{"compound": "BaSrAg2Te2F2", "space_group": "P4mm, tetragonal", "method": "r2SCAN", "E(VB) − E(VB−1) [eV]": 0.00}
{"compound": "AgBiF4", "space_group": "P4/mmm", "method": "r2SCAN", "E(VB) − E(VB−1) [eV]": 0.00}
{"compound": "NaGeNbO5", "space_group": "P21/c, monoclinic", "method": "r2SCAN", "E(VB) − E(VB−1) [eV]": 0.01}
{"compound": "SrTaON2", "space_group": "C2/m, monoclinic", "method": "r2SCAN", "E(VB) − E(VB−1) [eV]": 0.00}
{"compound": "BNH3F3", "space_group": "Pbca, orthorhombic", "method": "r²SCAN+rVV10", "E(VB) − E(VB−1) [eV]": 0.00}
{"compound": "YVRh2Bi2", "space_group": "Pmn21, orthorhombic", "method": "r2SCAN", "E(VB) − E(VB−1) [eV]": 0.04}
{"compound": "K2ThBr4Cl2", "space_group": "C2/m, monoclinic", "method": "r²SCAN+rVV10", "E(VB) − E(VB−1) [eV]": 0.08}
{"compound": "K2TlGaBr4", "space_group": "P2/m, monoclinic", "method": "r²SCAN+rVV10", "E(VB) − E(VB−1) [eV]": 0.04}
{"compound": "Sr4PbSe5", "space_group": "I4/m, tetragonal", "method": "r²SCAN+rVV10", "E(VB) − E(VB−1) [eV]": 0.67}
{"compound": "Sr4Zn3F14", "space_group": "P-62m, hexagonal", "method": "r2SCAN", "E(VB) − E(VB−1) [eV]": 0.00}
{"compound": "Sr3CaH4Br4", "space_group": "P4mm, tetragonal", "method": "r²SCAN+rVV10", "E(VB) − E(VB−1) [eV]": 0.23}
{"compound": "Rb3PrTb2Te6", "space_group": "C2/m, monoclinic", "method": "r²SCAN+rVV10", "E(VB) − E(VB−1) [eV]": 0.00}